Simulation summary

CsRbSeS [P3m1] / r2SCAN+rVV10 / valence-band separation E_v1 − E_v2: 0.00 eV
Au8Al2Bi [C2/m] / r2SCAN / ε″ (interband, 0.5 eV): 112 / ε″ (interband, 0.75 eV): 89 / ε″ (interband, 1 eV): 65 / ε″ (interband, 1.25 eV): 47 / ε″ (interband, 1.5 eV): 35 / ε″ (interband, 2 eV): 21